Computed values

| Crystal | Space group | Method | N(E) within ~0.4 eV of E_F [states/eV per atom] |
|---|---|---|---|
| MoWPt4 | Pmmn | HSE06 | 0.423 |